Computed values

Within rVV10, Ti₅Zn [P6̄m2] (on the lattice of MgTi5) is found to have an electronic DOS in a window of about ±0.2 eV centered on the Fermi energy of 1.082 states/eV per atom.
Cr2Pt3 [I4/mmm] was studied in LDA, where its electronic DOS in a window of about ±0.2 eV centered on the Fermi energy equals 1.011 states/eV per atom and its largest on-site spin moment equals 0.000 μB.